* the gas-phase dissociation Te(tBu)⁻ → Te⁻ + tBu: ωB97M-V//ωB97X-D3(BJ) (remark: not checked against measurements) dissociation energy at 0 K 1.84 eV
* gas-phase dissociation AsHMe2⁺ → AsMe2⁺ + H: ωB97M-V//ωB97X-D3(BJ) (remark: not checked against measurements) dissociation energy at 0 K 2.41 eV